formula & space group & system & method & volume per atom [Å³/atom] \\
\hline
Sr6Ca2N4Se & R3m & biaxially strained by +1.6% in the (0001) plane & PET-MAD-S 1.6 (machine-learned potential) & 27.1 \\
KBC & P6_3/mmc & - & SevenNet-l3i5 (machine-learned potential) & 11.7 \\
SiBiSe3 & P-31m & - & r2SCAN+D3(BJ) & 27.5 \\
CuAgB2S2Se2 & C2 & - & LDA & 15.8 \\
Mg5Se2Te3 & I-4m2 & - & PBEsol+D3(BJ) & 29.2 \\
HfZrPb & P4/nmm & - & BEEF-vdW & 24.0 \\
Mn4Pt3Ni & P4/mmm & - & r²SCAN & 14.4 \\
chalcopyrite GaAlP2 & - & biaxially strained by +1.5% in the (001) plane & r²SCAN & 20.7 \\
B2AsP & P-4m2 & - & r²SCAN & 12.6 \\
MgInNO & Pmc2_1 & - & LDA & 13.8 \\
Rb2Hg2TeSe & C2/m & - & r²SCAN & 43.6 \\
Ge5SSeTe3 & Cm & biaxially strained by -1% in the (001) plane & r2SCAN+SOC & 25.7 \\
Cd4Hg4S7Se & P3m1 & - & r2SCAN+D4+SOC & 25.7 \\
Cu2GeSSe2 & Cmc2_1 & - & GGA-PBEsol & 20.0 \\
CsICl6 & R-3m & - & r2SCAN+D3(BJ)-ATM & 31.7 \\
Mg3CdSe4 & R-3m & - & GGA-PBEsol & 20.8 \\